Calculated properties

Compound & Symmetry & System & Theory & Remark & Thermoelectric power at 900 K and a carrier density of 1e+18 cm⁻³ [uV/K] & Thermoelectric power at 900 K and a carrier density of 1e+19 cm⁻³ [uV/K] & Thermoelectric power at 900 K and a carrier density of 1e+20 cm⁻³ [uV/K] & Thermoelectric power at 900 K and a carrier density of 1e+21 cm⁻³ [uV/K] \\
\hline
ZnNi(CN)$_4$ & P4$_2$/mcm & hole-type charge carriers & HSE06+SOC & The holes are so heavy that they may hop rather than move in bands, which the calculation assumes & 814 & 615 & 416 & 212 \\